When holes in TeSe3O (P1) is calculated with r2SCAN+SOC (remark: The undoped crystal's own electrons and holes change the coefficient by 10 μV/K or more up to 10¹⁸ per cm³ at 900 K, and the second set's often at heavier doping and lower temperature too. Those values hang on the gap, and on giving electrons and holes the same relaxation time. r2SCAN usually makes a gap too narrow. HSE06 gives these bands a gap of 1.97 eV), the thermopower at 900 K for a doping level of 1e+18 cm⁻³ is 734 μV K⁻¹, the thermopower at 900 K for a doping level of 1e+19 cm⁻³ is 549 μV K⁻¹, the thermopower at 900 K for a doping level of 1e+20 cm⁻³ is 351 μV K⁻¹ and the thermopower at 900 K for a doping level of 1e+21 cm⁻³ is 156 μV K⁻¹.

We ran r2SCAN+SOC on electrons in rhombohedral B4C (R-3m, #166) and found that its thermopower at 900 K for a doping level of 1e+18 cm⁻³ is -792 μV K⁻¹, its thermopower at 900 K for a doping level of 1e+19 cm⁻³ is -594 μV K⁻¹, its thermopower at 900 K for a doping level of 1e+20 cm⁻³ is -396 μV K⁻¹ and its thermopower at 900 K for a doping level of 1e+21 cm⁻³ is -201 μV K⁻¹.

We ran HSE06+SOC on holes in Ba3Sc2O5Se (P4/mmm, #123) and found that its thermopower at 900 K for a doping level of 1e+18 cm⁻³ is 688 μV K⁻¹, its thermopower at 900 K for a doping level of 1e+19 cm⁻³ is 490 μV K⁻¹, its thermopower at 900 K for a doping level of 1e+20 cm⁻³ is 298 μV K⁻¹ and its thermopower at 900 K for a doping level of 1e+21 cm⁻³ is 143 μV K⁻¹.

We ran HSE06+SOC on holes in Sr5As2P6 (C2/m, #12) and found that its thermopower at 900 K for a doping level of 1e+18 cm⁻³ is 727 μV K⁻¹, its thermopower at 900 K for a doping level of 1e+19 cm⁻³ is 529 μV K⁻¹, its thermopower at 900 K for a doping level of 1e+20 cm⁻³ is 334 μV K⁻¹ and its thermopower at 900 K for a doping level of 1e+21 cm⁻³ is 157 μV K⁻¹.

We ran HSE06+SOC on holes in Ba2MgBi2 (Cmc21) and found that its thermopower at 900 K for a doping level of 1e+18 cm⁻³ is 22 μV K⁻¹, its thermopower at 900 K for a doping level of 1e+19 cm⁻³ is 340 μV K⁻¹, its thermopower at 900 K for a doping level of 1e+20 cm⁻³ is 199 μV K⁻¹ and its thermopower at 900 K for a doping level of 1e+21 cm⁻³ is 50 μV K⁻¹.

When electrons in B20 RhGe (P213) is calculated with HSE06+SOC, the thermopower at 900 K for a doping level of 1e+18 cm⁻³ is 32 μV K⁻¹, the thermopower at 900 K for a doping level of 1e+19 cm⁻³ is 31 μV K⁻¹, the thermopower at 900 K for a doping level of 1e+20 cm⁻³ is 25 μV K⁻¹ and the thermopower at 900 K for a doping level of 1e+21 cm⁻³ is -36 μV K⁻¹.

When holes in Cu2HgGeSe3S (Cm) is calculated with r2SCAN+SOC (remark: The undoped crystal's own electrons and holes change the coefficient by 10 μV/K or more up to 10¹⁹ per cm³ at 300 K, up to 10²⁰ at 600 K and up to 10²⁰ at 900 K, and the second set's often at heavier doping and lower temperature too. Those values, of which some even have their sign reversed, hang on the gap, and on giving electrons and holes the same relaxation time. r2SCAN usually makes a gap too narrow. HSE06 gives these bands a gap of 0.58 eV), the thermopower at 900 K for a doping level of 1e+18 cm⁻³ is -70 μV K⁻¹, the thermopower at 900 K for a doping level of 1e+19 cm⁻³ is -35 μV K⁻¹, the thermopower at 900 K for a doping level of 1e+20 cm⁻³ is 204 μV K⁻¹ and the thermopower at 900 K for a doping level of 1e+21 cm⁻³ is 159 μV K⁻¹.

When holes in cubic GeTe is calculated with HSE06+SOC, the thermopower at 900 K for a doping level of 1e+18 cm⁻³ is 101 μV K⁻¹, the thermopower at 900 K for a doping level of 1e+19 cm⁻³ is 224 μV K⁻¹, the thermopower at 900 K for a doping level of 1e+20 cm⁻³ is 256 μV K⁻¹ and the thermopower at 900 K for a doping level of 1e+21 cm⁻³ is 115 μV K⁻¹.

We ran r2SCAN+SOC on holes in GaAl2N3 (Cm) and found that its thermopower at 900 K for a doping level of 1e+18 cm⁻³ is 803 μV K⁻¹, its thermopower at 900 K for a doping level of 1e+19 cm⁻³ is 605 μV K⁻¹, its thermopower at 900 K for a doping level of 1e+20 cm⁻³ is 407 μV K⁻¹ and its thermopower at 900 K for a doping level of 1e+21 cm⁻³ is 214 μV K⁻¹.

We ran hybrid DFT (HSE06) on holes in TmP5 (thulium phosphide) (P2_1/m, #11) and found that its thermopower at 900 K for a doping level of 1e+18 cm⁻³ is 44 μV K⁻¹, its thermopower at 900 K for a doping level of 1e+19 cm⁻³ is 409 μV K⁻¹, its thermopower at 900 K for a doping level of 1e+20 cm⁻³ is 251 μV K⁻¹ and its thermopower at 900 K for a doping level of 1e+21 cm⁻³ is 122 μV K⁻¹.

When electrons in RbMo3Se3 (rubidium molybdenum selenide) (P6_3/m, #176) is calculated with r2SCAN+SOC (remark: The undoped crystal's own electrons and holes change the coefficient by 10 μV/K or more up to 10²⁰ per cm³ at 300 K, up to 10²⁰ at 600 K and up to 10²¹ at 900 K, and the second set's often at heavier doping and lower temperature too. Those values hang on the gap, and on giving electrons and holes the same relaxation time. r2SCAN can close a real gap. HSE06 gives these bands no gap), the thermopower at 900 K for a doping level of 1e+18 cm⁻³ is -7 μV K⁻¹, the thermopower at 900 K for a doping level of 1e+19 cm⁻³ is -7 μV K⁻¹, the thermopower at 900 K for a doping level of 1e+20 cm⁻³ is -6 μV K⁻¹ and the thermopower at 900 K for a doping level of 1e+21 cm⁻³ is -15 μV K⁻¹.

We ran r2SCAN+SOC on holes in OsSi2 (C2/m) (remark: The undoped crystal's own electrons and holes change the coefficient by 10 μV/K or more up to 10²⁰ per cm³ at 300 K, up to 10²⁰ at 600 K and up to 10²¹ at 900 K, and the second set's often at heavier doping and lower temperature too. Those values hang on the overlap, and on giving electrons and holes the same relaxation time. HSE06 gives these bands a gap of 0.24 eV) and found that its thermopower at 900 K for a doping level of 1e+18 cm⁻³ is 39 μV K⁻¹, its thermopower at 900 K for a doping level of 1e+19 cm⁻³ is 40 μV K⁻¹, its thermopower at 900 K for a doping level of 1e+20 cm⁻³ is 52 μV K⁻¹ and its thermopower at 900 K for a doping level of 1e+21 cm⁻³ is 83 μV K⁻¹.